Task: estimate the r2SCAN result for Pb on the In site (site 2 of 5) in In5AlAs4Sb2 (P3m1, #156) (1/15 substitution) (remark: doubtful).
Answer: substitution energy E_sub 1.22 eV

Task: estimate the MACE-MPA-0 (machine-learned potential) result for Hg on the Al site in Ti3ZnAl (C2/c, #15) (1/6 substitution).
Answer: substitution energy E_sub 0.76 eV

Task: estimate the LDA result for N on the S site (site 6 of 10) in ZrTi2Sn2S10 (P3m1, #156) (1/30 substitution) (remark: doubtful: it includes the strain energy of another functional's geometry).
Answer: substitution energy E_sub 2.47 eV

Task: estimate the MACE-MPA-0 (machine-learned potential) result for Zn on the Cu site (next to 3 Au, 5 In and 6 Ni) in Ni5AuCu2In4 (P3m1, #156) (1/6 substitution).
Answer: substitution energy E_sub -0.10 eV

Q: What does rev-vdW-DF2 give for I on the S site (next to 1 Hf and 2 Sn) in HfSn3S2Se6 (Pm, #6) (1/4 substitution) (remark: doubtful: it includes the strain energy of another functional's geometry)?
A: The substitution energy E_sub is -0.35 eV.

Q: What does r2SCAN give for Pd substituting for Ir in Y5Ir2 (P-1) (1 in 8)?
A: The substitution energy E_sub is 0.51 eV.

Q: What does r2SCAN give for Cu substituting for Pt in Y4PtAl3 (Pmm2) (1 in 4)?
A: The substitution energy E_sub is 2.32 eV.

Q: What does HSE06 give for Br on the O site in Ba2SrSeO6 (Fm-3m, #225) (1/24 substitution) (remark: doubtful: it includes the strain energy of another functional's geometry)?
A: The substitution energy E_sub is 4.09 eV.

Q: What does PET-OMat-S+D3(BJ) (machine-learned potential) give for S on the Br site in RhTe6Br3 (R-3c, #167) (1/12 substitution)?
A: The substitution energy E_sub is 1.15 eV.

Task: estimate the r2SCAN result for Ga substituting for Zn in Mg3Cd2ZnS6 (P3m1) (1 in 4).
Answer: substitution energy E_sub 1.42 eV

Task: estimate the HSE06+D3(BJ) result for Ge substituting for Bi (site 1 of 3) in Bi3InSe6 (Cm) (1 in 9) (remark: doubtful: it includes the strain energy of another functional's geometry).
Answer: substitution energy E_sub 0.94 eV

Task: estimate the PET-MAD-S 1.6 (machine-learned potential) result for Nb on the Ta site (site 2 of 2) in Ta3W4Mo (P4/mmm, #123) (1/12 substitution).
Answer: substitution energy E_sub 0.15 eV

Q: What does PET-OMat-S (machine-learned potential) give for Al on the Zn site (site 2 of 3) in CaSc2Zn9 (C2/m, #12) (1/27 substitution)?
A: The substitution energy E_sub is 0.01 eV.

Task: estimate the MACE-MPA-0 (machine-learned potential) result for Cd on the Li site in Li2MnBr4 (Cmmm, #65) (1/8 substitution).
Answer: substitution energy E_sub 2.36 eV

Q: What does r2SCAN+rVV10 give for Cl substituting for O (site 3 of 3) in Sc3NO3 (P21/m) (1 in 12)?
A: The substitution energy E_sub is 4.69 eV.

Q: What does SevenNet-0 (machine-learned potential) give for Cd on the Al site (7-fold site) in SrY2Ag2Al7 (R-3m, #166) (1/28 substitution)?
A: The substitution energy E_sub is 0.33 eV.

Q: What does optB88-vdW give for In on the Sb site in ordered HfSb0.25As0.5P0.25 (P-6m2, #187) (1/4 substitution) (remark: doubtful: it includes the strain energy of another functional's geometry)?
A: The substitution energy E_sub is 1.35 eV.

Q: What does HSE06 give for Mo on the Pd site (site 1 of 4) in Pd20Te7 (R-3, #148) (1/20 substitution)?
A: The substitution energy E_sub is 2.00 eV.

Q: What does PBEsol+D3(BJ) give for Mg substituting for Sn (next to 2 Si and 2 Sn) in Sn4Ge3Si5 (Pm) (1 in 8) (remark: doubtful: it includes the strain energy of another functional's geometry)?
A: The substitution energy E_sub is 0.58 eV.

Q: What does PBEsol give for Cu on the Si site in Mn5Si3-type Zr5Si3 (1/12 substitution) (remark: doubtful)?
A: The substitution energy E_sub is 2.37 eV.

Task: estimate the r2SCAN+D3(BJ)-ATM result for Be on the Si site in β-Sr2SiO4 (P2_1/c, #14) (1/4 substitution).
Answer: substitution energy E_sub 6.07 eV

Q: What does HSE06 give for Zn on the Sn site in NiAs-type PtSn (1/24 substitution)?
A: The substitution energy E_sub is 0.47 eV.

Task: estimate the MACE-MPA-0 (machine-learned potential) result for Ni substituting for Si (site 2 of 2) in FeSi2 (Cmce) (1 in 16).
Answer: substitution energy E_sub 0.74 eV

Q: What does r2SCAN give for P on the Se site (5-fold site) in CaY2Se4 (P2/m, #10) (1/16 substitution)?
A: The substitution energy E_sub is 2.75 eV.

Task: estimate the r2SCAN+rVV10 result for Pb on the Si site (site 2 of 2) in SiSe2 (P2_1/c, #14) (1/8 substitution).
Answer: substitution energy E_sub 1.35 eV

Q: What does PBEsol give for Cu on the Ta site (7-fold site) in Ta3B4 (Immm, #71) (1/15 substitution)?
A: The substitution energy E_sub is 2.67 eV.

Q: What does PBEsol give for Ta substituting for Zn in chalcopyrite ZnSnP2 (I-42d) (1 in 8)?
A: The substitution energy E_sub is 1.88 eV.

Task: estimate the MACE-MPA-0 (machine-learned potential) result for Rh on the Cd site in chalcopyrite CdSnP2 (1/8 substitution).
Answer: substitution energy E_sub 0.05 eV

Task: estimate the LDA result for Sn on the Mg site in Mg3Zr4 (P6_3/m, #176) (1/12 substitution) (remark: doubtful: it includes the strain energy of another functional's geometry).
Answer: substitution energy E_sub -1.11 eV

Task: estimate the HSE06 result for Ge on the P site (site 4 of 5) in B6P5Sb (Cm, #8) (1/10 substitution) (remark: doubtful: it includes the strain energy of another functional's geometry).
Answer: substitution energy E_sub 2.18 eV

Q: What does HSE06 give for Ti on the Ge site in alpha-cristobalite GeO2 (1/8 substitution) (remark: doubtful: it includes the strain energy of another functional's geometry)?
A: The substitution energy E_sub is -4.26 eV.

Q: What does r2SCAN give for Nb on the Zr site in Hf2ZrIrAu2Al3 (Amm2, #38) (1/4 substitution)?
A: The substitution energy E_sub is 1.21 eV.